First-principles data

hexagonal Ni3GeTe2 (P63/mmc), free-standing 2D crystal, 1L; r2SCAN+rVV10; mean density of states in a window of roughly ±0.2 eV centred on EF 0.540 states/eV per atom